Simulation summary

With HSE06, we obtain for a (11-20)-oriented B3P2As surface in P3m1, trigonal (4.9 Å thick film) (remark: doubtful: it includes the strain energy of another functional's geometry) a surface energy of 1.97 J/m2. Calculations on a (001)-oriented Ti4W surface in P21/m, monoclinic (13.8 Å thick film) with SevenNet-0 (machine-learned potential) yield a surface energy of 2.23 J/m2. With r2SCAN, we obtain for a (11-20)-oriented BaFeO6I surface in P312, trigonal (5.2 Å thick film) (remark: not the ground state) a surface energy of 0.72 J/m2. Calculations on a (100)-oriented Pd8Cu2In surface in C2/m, monoclinic (6.6 Å thick film) with r2SCAN yield a surface energy of 1.75 J/m2. With vdW-DF2, we obtain for a (110)-oriented LaCoPdSb2 surface in P4/nmm, tetragonal (6.8 Å thick film) (remark: doubtful: it includes the strain energy of another functional's geometry) a surface energy of 0.67 J/m2. With r2SCAN, we obtain for a (110)-oriented SrGeV2O8 surface in C2/m, monoclinic (9.2 Å thick film) a surface energy of 0.90 J/m2. Calculations on the (10-10) surface of Mn2Ga2Sn in P-3m1 (11.3 Å film) with SOGGA (remark: doubtful: it includes the strain energy of another functional's geometry) yield a surface energy of 1.60 J/m2. With SevenNet-0 (machine-learned potential), we obtain for a (101)-oriented Ti4CoGe3 surface in I4/mcm, tetragonal (6.6 Å thick film) a surface energy of 1.70 J/m2. Calculations on a (100)-oriented LaPdCuSn2 surface in P21/m, monoclinic (9.1 Å thick film) with PET-OMat-S (machine-learned potential) yield a surface energy of 0.86 J/m2. Calculations on a (100)-oriented Rb2VCl3F surface in Immm, orthorhombic (6.3 Å thick film) with HSE06 (remark: not the ground state) yield a surface energy of 0.30 J/m2. With r2SCAN+D3(BJ)-ATM, we obtain for the (100) surface of La2Y2Ge2O in I4/mmm (9.1 Å film) a surface energy of 1.17 J/m2. With r2SCAN+D3(BJ), we obtain for a (11-20)-oriented CaHfN2 surface in R-3m, rhombohedral (11.4 Å thick film) a surface energy of 2.59 J/m2. With PBEsol, we obtain for the (100) surface of SrMg2PtSi in I4mm (4.4 Å film) a surface energy of 0.98 J/m2. Calculations on a (100)-oriented HfPd2Cu surface in Pmmn, orthorhombic (4.5 Å thick film) with r2SCAN+SOC (remark: doubtful: it includes the strain energy of another functional's geometry) yield a surface energy of 1.61 J/m2. Calculations on the (100) surface of CuBiO3 in Pnma (13.2 Å film) with r2SCAN (remark: doubtful: it includes the strain energy of another functional's geometry) yield a surface energy of 0.37 J/m2. With r2SCAN, we obtain for a (110)-oriented MgZrPdCu surface in F-43m, cubic (11.3 Å thick film) a surface energy of 1.48 J/m2. Calculations on the (110) surface of Mg3RhCu2 in P4/mmm (6.6 Å film) with HSE06 (remark: doubtful: it includes the strain energy of another functional's geometry) yield a surface energy of 1.21 J/m2. Calculations on a (100)-oriented Fe3Al2 surface in Fdd2, orthorhombic (8.6 Å thick film) with PBEsol (remark: doubtful: the cells may differ in a second way, such as a distortion that only some of them made, so their differences needn't come from the stated change) yield a surface energy of 1.93 J/m2. With SevenNet-0 (machine-learned potential), we obtain for the (100) surface of VFePt2 in Pmmn (8.6 Å film) a surface energy of 1.61 J/m2. Calculations on a (11-20)-oriented CaHg2 surface in P6/mmm, hexagonal (9.8 Å thick film) with BLYP yield a surface energy of 0.73 J/m2. Calculations on a (101)-oriented Y2Au2Bi surface in P4/mbm, tetragonal (10.3 Å thick film) with r2SCAN yield a surface energy of 1.02 J/m2. Calculations on the (010) surface of Sr2Ni2As2N in C2/m (4.0 Å film) with r2SCAN yield a surface energy of 0.97 J/m2. Calculations on a (100)-oriented Pd4Au4Ag surface in I4/mmm, tetragonal (8.4 Å thick film) with r2SCAN yield a surface energy of 1.48 J/m2. With TM, we obtain for a (11-20)-oriented GaAl3P3As surface in P3m1, trigonal (9.7 Å thick film) (remark: doubtful: it includes the strain energy of another functional's geometry) a surface energy of 0.84 J/m2. Calculations on the (11-20) surface of YInSe2 in R3m (4.0 Å film) with PBEsol yield a surface energy of 0.51 J/m2. With HSE12s, we obtain for the (11-20) surface of CaCu2Al in R3m (10.4 Å film) (remark: doubtful: it includes the strain energy of another functional's geometry) a surface energy of 1.02 J/m2. With r2SCAN, we obtain for a (100)-oriented HgP2 surface in Pna21, orthorhombic (19.6 Å thick film) a surface energy of 0.38 J/m2. Calculations on the (001) surface of SrMg2Ag in Cmcm (4.2 Å film) with HSE06 (remark: doubtful: it includes the strain energy of another functional's geometry) yield a surface energy of 0.71 J/m2. With HSE03, we obtain for the (101) surface of NiCu2Al3 in P4/mmm (11.2 Å film) (remark: doubtful: it includes the strain energy of another functional's geometry) a surface energy of 1.56 J/m2. With PBEsol, we obtain for a (10-10)-oriented RbAgF2 surface in R-3m, rhombohedral (5.9 Å thick film) a surface energy of 0.18 J/m2. Calculations on a (001)-oriented Hf3Zr2Ti2N7 surface in C2/m, monoclinic (13.9 Å thick film) with HSE06 (remark: doubtful: it includes the strain energy of another functional's geometry) yield a surface energy of 2.29 J/m2. Calculations on a (100)-oriented Ta8Ru surface in I4/mmm, tetragonal (9.7 Å thick film) with r2SCAN+SOC yield a surface energy of 3.10 J/m2.